DFT-HSE06 gives P1 Se5 Zr4 (C2/m, No. 12) (+1.6% biaxial strain in the (001) plane) a calculated Eg of 0.00 eV. DD-RSH-CAM predicts that Al2 La1 Lu1 O6 (P-3m1, No. 164) (at 15 GPa) has a calculated smallest valence-to-conduction band gap at the same k-point of 7.281 eV. r2SCAN+rVV10 gives Mo1 Te6 W2 (C2/m, No. 12) a ⟨d⟩ from the W site to its 8 NNs of 2.842 Å. DFT-r2SCAN predicts that Ir8Ge (I4/mmm) (+3% biaxial strain in the (110) plane, other dimensions held) has a mean nearest-neighbour distance of 2.691 Å, a minimum first-shell coordination distance d_min of Ge of 2.715 Å and a first-shell Ge bond distance (max.) of 2.898 Å.